Calculated properties

solid Ir(C16H27)(C2H4)2 (C16H27 has SMILES Cc1c(C(C)C)c(C(C)C)[c-](C)c1C(C)C), molecular crystal, space group P21/c, 4 formula units per primitive cell, hypothetical packing copied from the Rh analogue | rev-vdW-DF2 (remark: this method missed its lab check on differences between like compounds; this functional's sublimation energies depend on the pseudopotentials) | electronic sublimation energy (no vibrational corrections) 116.4 kJ mol⁻¹ | enthalpy of sublimation at 298 K, estimated as the static sublimation energy minus 2RT 111.5 kJ mol⁻¹ | ΔE (crystal → unrelaxed gas-phase molecules) 122.4 kJ mol⁻¹ | negative of the monomer deformation energy in the crystal (−E_def) -6.0 kJ mol⁻¹
the gas-phase ion-pair formation e⁻ + Hf(NMe2) → Hf⁺ + NMe2⁻ + e⁻ | PBE0-D3(BJ)//ωB97X-D3(BJ) (remark: not checked against measurements; an atom's spin-orbit lowering may be too small) | thermochemical onset at 0 K 10.06 eV
Ga₂O₃ with an amorphous structure, Ga atom (bonded to 4 O; 2.99 Å from the defect) at an O vacancy (charge +2; the missing O was bonded to 3 Ga; nearest metals Ga at 2.6 Å, Ga at 2.8 Å, Ga at 2.8 Å, Ga at 3.0 Å and Ga at 3.2 Å) | LAK on r2SCAN geometries (remark: such values missed their lab check; a learned potential made the glass) | ⁷¹Ga C_Q -27.8 MHz
wurtzite Al₀.₈₃Sc₀.₁₇N alloyed with Gd at 12.5% of the cation sites, zero stress, single Al₃₄Sc₈Gd₆N₄₈ SQS, homogeneous polarization switching via the nonpolar h-BN-like phase | r²SCAN (remark: not checked against measurements) | polarization switching barrier 173.1 meV per formula unit | E_reversed − E_initial (dopants fixed in place) -0.7 meV per formula unit
polar orthorhombic (Pca21) Hf0.5Zr0.5O2 with Te on 6.25% of the cation sites, stress-free, one quasi-random Hf15Zr15Te2O64 cell, single domain, axis 1 the long one and 3 along the polarization as counted from fluorite | HSE (remark: not checked against measurements) | stiffness tensor element c11 344 GPa | stiffness tensor element c22 383 GPa | stiffness tensor element c33 380 GPa | stiffness tensor element c23 124 GPa | stiffness tensor element c13 101 GPa | stiffness tensor element c12 134 GPa
amorphous ternary oxide containing indium and gallium in a mole ratio of 2 to 1, O atom (neighbours In at 2.06 Å (which has 3 O), In at 2.14 Å (6 O), In at 2.18 Å (6 O); 3.71 Å from the defect) at an O vacancy (charge +1; the missing O was bonded to 4 In; nearest metals In at 2.1 Å, In at 2.2 Å, In at 2.3 Å, In at 2.7 Å and Ga at 3.6 Å) | r²SCAN (remark: not checked against measurements; a learned potential made the glass; this form is never the stable one in HSE06) | A_iso(¹⁷O) -25.5 MHz | principal ¹⁷O HFCC (smallest in magnitude) -14.8 MHz | intermediate-magnitude ¹⁷O A-tensor principal component -14.9 MHz | ¹⁷O hyperfine tensor eigenvalue of greatest magnitude -46.8 MHz
amorphous 4:1:1 indium-gallium-zinc oxide, Ga atom (bonded to 5 O at 1.83 to 2.13 Å), quenched structure 2, no defects | HSE06 on r2SCAN geometries (remark: such values missed their lab check; a learned potential made the glass) | ⁷¹Ga C_Q -26.1 MHz
YZn₁₂ in I4/mmm, cell and coordinates from the r²SCAN meta-GGA | LAK + Boltzmann transport with a constant relaxation time (remark: the same calculation in r2SCAN missed its lab check on Hall coefficients for a constant mean free path; the mean Hall coefficient's sign depends on the scattering that is assumed) | 295 K ordinary Hall coeff. (low field, B along a, − for electrons, + for holes) -2.48 ×10⁻¹⁰ m³/C | low-field ordinary Hall coefficient RH at 295 K for B ∥ c 0.742 ×10⁻¹⁰ m³/C | ordinary RH at 295 K (low-field limit, directional average, negative if electron-like) -1.41 ×10⁻¹⁰ m³/C